Calculated properties

Formula, Symmetry, System, Functional, Remark, Result
alpha-Al2O3, R-3c, "Cl on O's site, charge +1, no free-carrier scattering, 1e20 defects/cm³", PBEsol (partly with r2SCAN force constants) + T-matrix and Boltzmann transport, the same calculation in r2SCAN missed its lab check on dopants that give free carriers; the defect's scattering is probably a little low, lattice thermal conductivity perpendicular to the c axis at 300 K 31.2 W/(m·K); phonon thermal conductivity parallel to the c-axis at T = 300 K 31.8 W/(m·K)
hydrolysis of the Al–O bond in the Al2O3 cluster model Al(OH)F(H2O)-OAl(OH)2(H2O) by H2O in aqueous solution, -, "hydrolysis in pure water, 3 additional explicit water molecules", ωB97M-V/C-PCM//B3LYP-D4, "this method missed its lab check; includes the metal's uptake of water; the metal may hold too few waters; forms with a further bridge, which can be much lower, were left out", "Gibbs free energy of association of the separated reactants into the reactant complex at 25 °C -25.6 kJ mol⁻¹; Gibbs energy of the transition state relative to the separated reactants (Al-O breaks and H transfer, 25 °C) 11.9 kJ/mol; product-complex free energy at 25 °C, referenced to the free reactants -1.7 kJ mol⁻¹"
a-InGaZnO4 obtained at a quenching rate of 270 K ps⁻¹, -, "O atom (bonded to 2 In and 1 Ga; 3.64 Å from the defect) at an O vacancy (charge +2; the missing O was bonded to 2 In and 1 Ga; nearest metals Ga at 2.1 Å, In at 2.4 Å, In at 2.8 Å, Ga at 3.5 Å and In at 3.8 Å)", r²SCAN, such values missed their lab check; a learned potential made the glass; includes a lasting rearrangement of the glass, ¹⁷O quadrupole coupling constant (C_Q) 5.00 MHz; electric-field-gradient (EFG) asymmetry η 0.41
diamond cubic elemental silicon, "Fd-3m, no. 227", "V_Si-C_Si associate, charge +1, spin 1/2, about C3v symmetry, nucleus: C with 3 Si at 1.91 Å, part of the defect and with the most spin", r2SCAN on HSE06 geometries, sensitive to the k-mesh, net unpaired spin inside the atomic Voronoi polyhedron 0.510 electrons
otherwise Cl-saturated Ge(001)(2×1), -, "reaction H* + H* → H2(g) (recombinative desorption) at the two atoms of one dimer (Ge-H and Ge-H), 2.56 nm² slab cell", transition-state theory on HSE06-D3(BJ)//r2SCAN+rVV10 with a ωB97M-V cluster correction, r2SCAN+rVV10 missed its lab check on barriers, "log10 of the rate coefficient for crossing the barrier, in s⁻¹, at 300 °C -8.0; log10 of the rate coefficient for crossing the barrier, in s⁻¹, at 400 °C -4.7; log10 of the rate coefficient for crossing the barrier, in s⁻¹, at 500 °C -2.3"
amorphous In-Ga-Zn oxide (In:Ga:Zn = 3:1:1), -, "O atom (of a hydroxyl; neighbours Ga at 1.90 Å (which has 4 O), Zn at 2.00 Å (4 O); H at 0.974 Å; 0.97 Å from the defect) at interstitial H (charge -1; as a hydroxyl; nearest metals Ga at 2.4 Å, Zn at 2.7 Å, Ga at 2.8 Å, Zn at 2.8 Å and Zn at 3.0 Å)", LAK ΔSCF on r2SCAN geometries, "a learned potential made the glass; it may ionize in a larger cell; metals trap two of the electrons, and in HSE06 such forms are almost never as stable as charge +1; includes a lasting rearrangement of the glass; without the cell's charged background, about 0.2 eV higher per unit of positive charge", O 1s BE shift vs. mean O BE of the defect-free film 1.61 eV
polar orthorhombic (Pca21) ZrO2 with Ge on 6.25% of the cation sites and uncompensated vacancies on 1.56% of the O sites, -, "stress-free, one quasi-random Zr30Ge2O63 cell, single domain, axis 1 the long one and 3 along the polarization as counted from fluorite", HSE06, not checked against measurements, piezoelectric constant e33 -1.46 C/m2; piezoelectric constant e31 -1.94 C/m2; piezoelectric constant e32 -1.71 C/m2; piezoelectric constant e15 -0.48 C/m2; piezoelectric constant e24 0.72 C/m2
gas-phase reaction ScCp2(hmds) → ScCp2 + hmds, -, hmds: bis(trimethylsilyl)amido, PBE0-D3(BJ), not checked against measurements, "DH_298 (bond dissociation enthalpy) 400.7 kJ mol⁻¹; reaction entropy change at 298 K, 1 bar 245 J/(mol K)"
a single Cl adatom on Mo(110), -, -, transition-state theory on RPBE with r2SCAN+rVV10's prefactor, the same calculation in r2SCAN+rVV10 missed its lab check on barriers, single-path hopping rate in the most favorable direction at 25 °C 1.9e+10 s⁻¹; single-path hopping rate in the most favorable direction at 100 °C 5.6e+10 s⁻¹; single-path hopping rate in the most favorable direction at 250 °C 1.9e+11 s⁻¹
rutile germanium(IV) oxide, "P4_2/mnm, no. 136", Mo_Ge, HSE06, -, full width at half maximum of the emission band at 300 K for hole capture at charge 0 0.67 eV
"antipolar orthorhombic (Pbca) ZrO2 with Si on 12.5% of the cation sites, with the dopants filling adjacent cation planes in turn, normal to the polar phase's c axis", -, "stress-free, Zr28Si4O64 cell", PBEsol, not checked against measurements, "shortest pseudocubic lattice parameter 5.012 Å; intermediate axis length of the pseudocubic unit cell 5.042 Å; max(a_pc, b_pc, c_pc) 5.215 Å"
dissociative electron attachment to gas-phase Bi(OH)3 forming OH⁻ and Bi(OH)2, -, -, ωB97M-V//ωB97X-D3(BJ), not checked against measurements, reaction threshold energy from thermochemistry at 0 K 1.65 eV